First-principles data

- Ca2(PO4)Cl in No. 57: r2SCAN meta-GGA static dielectric constant 8.6
- rubidium chromium selenide RbCr5Se8 in No. 12, at a temperature of 600 K: r2SCAN meta-GGA median speed (heat carriers along the best direction) 1.5 km/s, median lifetime (heat carriers along the best direction) 2.3 ps
- NbS2Cl2 in No. 12: r2SCAN+rVV10 rms displacement along one axis at 298 K (Nb) 0.087 Å, rms displacement along one axis at 298 K (S) 0.111 Å, rms displacement along one axis at 298 K (Cl) 0.108 Å
- zinc aluminate spinel: r2SCAN meta-GGA band gap's slope at 300 K (by vibrations at a fixed lattice) -0.38 meV/K, band gap's zero point shift (by vibrations at a fixed lattice) -505 meV, band gap's shift at 300 K (by vibrations at a fixed lattice) -554 meV
- Mg3TiO2(BO3)2 in No. 26, conduction electrons: HSE06 with spin–orbit coupling Seebeck coefficient at 900 K (doping 1e+18 per cm³) -774 μV/K, Seebeck coefficient at 900 K (doping 1e+19 per cm³) -576 μV/K, Seebeck coefficient at 900 K (doping 1e+20 per cm³) -378 μV/K, Seebeck coefficient at 900 K (doping 1e+21 per cm³) -177 μV/K
- magnesium manganese vanadium oxide Mg6MnVO8 in No. 123: r2SCAN+U rms displacement along one axis at 0 K (Mg) 0.048 Å, rms displacement along one axis at 0 K (Mn) 0.040 Å, rms displacement along one axis at 0 K (V) 0.037 Å, rms displacement along one axis at 0 K (O) 0.052 Å
- titanium platinum bismuth antimonide Ti3Pt4Bi2Sb2 in No. 121, at a temperature of 600 K: r2SCAN meta-GGA median free path (heat carriers) 69 nm, median speed (heat carriers) 1.9 km/s, median lifetime (heat carriers) 31 ps
- dimolybdenum carbide in No. 58: r2SCAN meta-GGA highest phonon frequency 692 cm-1, mean phonon frequency 329 cm-1, Debye temperature of the mean phonon frequency 631 K, widest phonon gap 249 cm-1, zero point energy 61.2 meV/atom, isochoric specific heat at 298 K 0.289 J/(g K); vs expt.: MoC0.5 (alloy, β): Debye temperature = 492 K (calorimetric, computed per mole of metal atoms only, low-temperature specific heat)